DFT results

Compound  Theory  Remark  n-type Schottky barrier [eV]  p-type Schottky barrier [eV]
hafnium dihydride contact on germanium (110)  r2SCAN with HSE06 band edges  this method failed its lab check  0.48  0.18